Computed values

When NbRu2Ge [Fm-3m] is calculated with TM, the calculated band gap is 0.0 eV.